Computed values

formula	symmetry	functional	result
Cs2Cr3H10	C2/m	r2SCAN	D_calc 3.35 g/cm³; E_coh per atom 2.48 eV/atom; DOS at the Fermi level 0.048 per eV per atom
Sr3Nb2CS4	P2/c	r2SCAN	net magnetic moment μ 0.00 μB per atom
CuAg	Pm-3m	r2SCAN	ΔEf 0.14 eV/atom
La2PdIrO6	Ima2	r2SCAN	volume 14.2 Å³/atom
TiMoN3	C2/m	r2SCAN	net magnetic moment μ 0.00 μB per atom
MnOsIrSn	F-43m	r2SCAN	D_calc 15.04 g/cm³; energy relative to competing phases 197 meV atom⁻¹; E_coh per atom 5.50 eV/atom; DOS at the Fermi level 0.44 per eV per atom
KCoO2	P1	r2SCAN	site magnetic moment (max.) 2.63 μ_B; saturation magnetic polarisation Js 0.00 T; lowest energy among non-FM spin configurations, referenced to FM -242 meV per magnetic atom
Sc2Ag3Ge3	Amm2	r2SCAN	energy relative to competing phases 35 meV atom⁻¹; DOS at the Fermi level 0.37 per eV per atom
MgVSiO4	Pnma	r2SCAN	shear modulus 77 GPa; Young's modulus of elasticity 194 GPa
NiP2Se7	C2/m	r²SCAN+rVV10	net magnetic moment μ 0.00 μB per atom
LaNiMn2N3	P2_12_12_1	r2SCAN	volume 13.1 Å³/atom
AgC2Sb	P-1	r²SCAN+rVV10	volume 16.9 Å³/atom